Task: estimate the DFT-r2SCAN result for ScAg2 (I4/mmm, No. 139).
Answer: ε′(633 nm) 3.8 and imaginary part of the dielectric function at 633 nm 19